First-principles data

Ir2RhAl4 in P2/m, #10 / DFT (r2SCAN) / mean distance from Ir to its 11 nearest neighbours: 2.682 Å / mean distance from Rh to its 11 nearest neighbours: 2.664 Å